{"formula": "orthorhombic scandium tantalate", "sg": "Pnc2", "case": "-1.6% uniaxial strain along [001]", "xc": "PBEsol", "energy difference ΔE with respect to the unstrained lattice [meV per atom]": 1.596, "σ_uniaxial (tensile > 0) [GPa]": -2.803}
{"formula": "GeSb2STe3", "case": "sheet, +1.6% uniaxial strain along a shortest lattice vector", "xc": "MACE-MPA-0 (machine-learned potential)", "energy difference ΔE with respect to the unstrained lattice [meV per atom]": 1.116, "σ2D (uniaxial, tensile positive) [N/m]": 1.008}
{"formula": "PbFCl", "sg": "P63/mmc", "case": "-1% uniaxial strain along [0001]", "xc": "PET-MAD-S 1.6 (machine-learned potential)", "energy difference ΔE with respect to the unstrained lattice [meV per atom]": 0.233, "σ_uniaxial (tensile > 0) [GPa]": -0.355}
{"formula": "orthorhombic ordered Hf0.25Ti1.75N", "sg": "Imm2", "case": "+1.5% shear strain between [010] and [001]", "xc": "PET-OMAD-S (machine-learned potential)", "energy difference ΔE with respect to the unstrained lattice [meV per atom]": -4.079, "τ_shear [GPa]": -0.022}
{"formula": "tetragonal strontium ruthenium tin oxide (Sr2RuSnO6)", "sg": "I4/m", "case": "-1.6% biaxial strain in the (001) plane", "xc": "MACE-MPA-0 (machine-learned potential)", "energy difference ΔE with respect to the unstrained lattice [meV per atom]": 4.944, "average in-plane normal stress (+ tensile, − compressive) [GPa]": -3.877}
{"formula": "trigonal ordered Hg0.5Zn0.5S0.5Se0.5", "sg": "P3m1", "case": "+0.5% biaxial strain in the (11-20) plane", "xc": "Stillinger-Weber (force field)", "energy difference ΔE with respect to the unstrained lattice [meV per atom]": 0.387, "average in-plane normal stress (+ tensile, − compressive) [GPa]": 0.525}
{"formula": "rhombohedral cadmium zirconate", "sg": "R3c", "case": "+3% uniaxial strain along [1-100], other dimensions held", "xc": "MACE-MPA-0 (machine-learned potential)", "energy difference ΔE with respect to the unstrained lattice [meV per atom]": 9.685, "σ_uniaxial (tensile > 0) [GPa]": 7.449}
{"formula": "cubic Si4Ge3C", "sg": "P-43m", "case": "-1.5% uniaxial strain along [111]", "xc": "MS2", "remark": "doubtful: it includes the strain energy of another functional's geometry", "energy difference ΔE with respect to the unstrained lattice [meV per atom]": -0.449}